Within DFT (r2SCAN), the Ca-F pair (Ca_Zr–F_i) in m-ZrO2 (charge state -3) (remark: such values missed their lab check, which had only other elements) is found to have an initial-state Zr 3d binding-energy shift from the perfect crystal (one atom 2.8 Å from the defect's centre) of -0.57 eV and an initial-state Zr 3d binding-energy shift from the perfect crystal (one atom 3.2 Å from the defect's centre) of -0.33 eV.